Fe at the Σ5 (210)[001] symmetric tilt grain boundary in fcc Cu, substituting for Cu 1.7 Å from the boundary plane, one solute atom per 0.86 nm² | r2SCAN meta-GGA (remark: this method missed its lab check) | E_seg vs. substitutional solute in bulk Cu (E_seg < 0: segregation favored): -0.08 eV